Simulation summary

SrPtF6 in R-3m by SevenNet-0 (machine-learned potential) => volume 14 A^3/atom
(10-10) Zn6Pd3La2 surface in P-62m, 13.2 Å thick layer by HISS => calculated bandgap 0.0 eV